Computed values

When Cu2NiGeO4 (No. 10) is calculated with r2SCAN+U, the max. atomic-sphere spin moment m_s is 1.67 μB.

When CaLa2Al (No. 123) is calculated with DFT-r2SCAN, the max. atomic-sphere spin moment m_s is 0.15 μB.

We ran DFT-r2SCAN on Ta2Fe3Ge (P63/mmc) and found that its max. atomic-sphere spin moment m_s is 2.28 μB and its energy of the most stable non-altermagnetic spin configuration with respect to the most stable altermagnetic one is -239 meV per magnetic atom.

When CuMgGeO4 (Imma) is calculated with r2SCAN+U, the max. atomic-sphere spin moment m_s is 0.71 μB and the energy of the most stable non-altermagnetic spin configuration with respect to the most stable altermagnetic one is -13 meV per magnetic atom.